[r2SCAN+rVV10] H/Si(100)-(2×1) at 1 ML coverage (one H on each dimerized Si), band of the skeletal bend at CH bonded to two C and Ru (mixed with the antisymmetric Ru-C stretch of CH bonded to two C and Ru; the lower in wavenumber of 2 such; one mode per cell) at the reacting site after the step Si-H* + Ru(EtCp)(dmpd) → Si-Ru(EtCp)* + Hdmpd (dmpd = 2,4-dimethylpentadienyl), 1.2 nm² cell (remark: not checked against measurements; the product may have lower forms): infrared intensity (per cell, field normal to the surface) = 0.7 km/mol